HSE06 run on Al2 S1 Si1 (I-42d) finished: theoretical band gap = 1.8 eV
r²SCAN run on Dy2 Ga7 Ge5 (P1) finished: volume = 22 Å³/atom
r²SCAN run on Ra2CePaO6 (C2/m) (remark: the magnetic order is undecided) finished: net magnetic moment = 0.1 μB/atom
r2SCAN+rVV10 run on Cl2 Cr1 Cs4 P2 (C2/m) finished: volume = 36 Å³/atom